| Formula | Symmetry | System | Theory | Remark | Result |
|---|---|---|---|---|---|
| CoNi4Cu3 | Cmmm | at the lattice parameters of CoNi4Ag3 | r2SCAN+rVV10 | - | density of states within about 0.2 eV of the Fermi level 0.920 states/eV per atom; spin polarisation near the Fermi level -67.34 %; largest spin moment on one atom 2.236 μB |
| Nb4Ta3Mo2 | P-3m1 | at 8 GPa | TM | doubtful | density of states within about 0.2 eV of the Fermi level 0.967 states/eV per atom |